According to RPBE ΔSCF on r²SCAN+rVV10 geometries, a surface Ni atom (bonded to 4 Si, and to Cl of the adsorbate; 0.2 Å above the adsorbate-free surface's top heavy atom; one of 2 alike) beside intact adsorbed GeCl4 on bare NiSi (010) substrate (Pnma axes, b < a, c) (surface concentration Γ = 0.89 nm⁻²) (remark: its lab check passed, but had no case like this; the thin slab distorts; the surface is metastable, as it has a lower form; partly dissociated, with a bond stretched by over 18%; at best metastable, as a reacted form is lower) has a Ni 2p3/2 core-level shift with respect to the substrate line of -0.83 eV.